DFT results

DFT-PBEsol gives intermetallic CoCu$_5$ in P4/mmm a lowest optical phonon at the zone centre (negative if imaginary) of 92.17 cm⁻¹.
HSEsol gives wolframite-type nickel(II) molybdate (uniaxial [100] strain of +2.4%) (remark: not the ground state) a lowest optical phonon at the zone centre (negative if imaginary) of 110.6 cm⁻¹.
DFT-PBEsol predicts that Al$_2$BP$_3$ in P3m1 (uniaxial [0001] strain of +3%) has a lowest optical phonon at the zone centre (negative if imaginary) of 94.09 cm⁻¹, a mean lattice thermal conductivity at 300 K of 31.94 W/(m K), a lattice thermal conductivity across the c axis at 300 K of 32.16 W/(m K), a lattice thermal conductivity along the c axis at 300 K of 31.50 W/(m K) and a mean lattice thermal conductivity at 300 K with a single isotope of each element of 32.08 W/(m K).
DFT-PBEsol predicts that intermetallic Mo$_2$Ru$_3$Cu$_2$Rh in Amm2 has a lowest optical phonon at the zone centre (negative if imaginary) of 101.8 cm⁻¹, an electron-phonon coupling constant λ of 0.436 and an electrons' mean free path at 300 K of 5.481 nm.
vdW-DF-C09 gives germanium(II) selenide in Cmcm a lowest optical phonon at the zone centre (negative if imaginary) of 38.52 cm⁻¹.
MACE-MPA-0 (machine-learned potential) gives the scandium tungsten oxide ScWO$_4$ in Cmmm (remark: doubtful: it relaxed to a cell whose proportions differ from the given one's by over 8%) a lowest optical phonon at the zone centre (negative if imaginary) of 126.9 cm⁻¹.
PET-OMAD-S (machine-learned potential) gives the potassium gold iodide K$_5$AuI$_4$ in C2/m a lowest optical phonon at the zone centre (negative if imaginary) of 29.94 cm⁻¹.
EAM (force field) predicts that intermetallic TaPd$_2$Ni in P4/mmm (under biaxial strain of -3.6% in the (001) plane, other dimensions fixed) (remark: doubtful: it relaxed to a cell whose proportions differ from the given one's by over 8%) has a lowest optical phonon at the zone centre (negative if imaginary) of 105.2 cm⁻¹.
DFT (r2SCAN) gives ordered PbHf$_{0.5}$Zr$_{0.5}$O$_3$ in P1 (external pressure of 6 GPa) a lowest optical phonon at the zone centre (negative if imaginary) of 32.38 cm⁻¹.
DFT (r2SCAN) predicts that Ir2RhAl3 in Cmmm (+1% biaxial strain in the (001) plane) has a lowest optical phonon at the zone centre (negative if imaginary) of 110.1 cm⁻¹.
hybrid DFT (HSE06) gives the lithium nickel silicide Li$_2$Ni$_3$Si in R$\bar{3}$m a lowest optical phonon at the zone centre (negative if imaginary) of 118.1 cm⁻¹.
PET-MAD-S 1.6 (machine-learned potential) predicts that ordered In$_{0.6}$Al$_{0.4}$Sb$_{0.4}$As$_{0.6}$ in R3m (uniaxial [1$\bar{1}$00] strain of +1%) has a lowest optical phonon at the zone centre (negative if imaginary) of 30.24 cm⁻¹.
rVV10 gives elemental nitrogen in P$\bar{1}$ (external pressure of 2 GPa) (remark: doubtful: the cell isn't fully relaxed) a lowest optical phonon at the zone centre (negative if imaginary) of 95.80 cm⁻¹.
DFT (r2SCAN) gives Tl$_2$GeS in I$\bar{4}$2d a lowest optical phonon at the zone centre (negative if imaginary) of 26.52 cm⁻¹.
EAM (force field) gives intermetallic TiPd$_2$ in I4/mmm (remark: doubtful: it relaxed to a cell whose proportions differ from the given one's by over 8%) a lowest optical phonon at the zone centre (negative if imaginary) of 158.0 cm⁻¹.
DFT-PBEsol gives ordered W$_{0.5}$Mo$_{2.5}$Pt in P$\bar{4}$m2 a lowest optical phonon at the zone centre (negative if imaginary) of 90.53 cm⁻¹.
r²SCAN+D4 predicts that In$_2$CdSiO$_6$ in R3 ((0001) biaxial strain, ε = +2.25%) has a lowest optical phonon at the zone centre (negative if imaginary) of 100.1 cm⁻¹, a mean electronic relative permittivity of 4.327, a long-wavelength refractive index (mean over directions) of 2.080 and a birefringence (extraordinary less ordinary index) of -0.085.
DFT-PBEsol predicts that Cs2PbZn2Se4 in C2/m (on the lattice of Cs2PbZn2S4) has a lowest optical phonon at the zone centre (negative if imaginary) of 50.14 cm⁻¹, a mean electronic relative permittivity of 7.139 and a long-wavelength refractive index (mean over directions) of 2.672.
hybrid DFT (HSE06) gives intermetallic HfScInAl in I4/mmm a lowest optical phonon at the zone centre (negative if imaginary) of 98.59 cm⁻¹.
rVV10 predicts that PtSeBr2 in P21/m has a lowest optical phonon at the zone centre (negative if imaginary) of 46.97 cm⁻¹.
DFT-PBEsol gives SnCdAgCuS$_4$ in I$\bar{4}$ a lowest optical phonon at the zone centre (negative if imaginary) of 44.49 cm⁻¹.
DFT (r2SCAN) gives L12 Ni$_3$Cr (+2% strain along the [001] axis, no transverse cell relaxation) a lowest optical phonon at the zone centre (negative if imaginary) of 208.3 cm⁻¹.
DFT (LDA) predicts that BaBr$_{6}$Ir in R-3m has a lowest optical phonon at the zone centre (negative if imaginary) of -47.91 cm⁻¹.
hybrid DFT (HSE06) predicts that intermetallic Rh$_2$Zr$_3$Cd in Fmmm (in the unit cell of Rh$_2$CdIn$_3$) has a lowest optical phonon at the zone centre (negative if imaginary) of -88.77 cm⁻¹.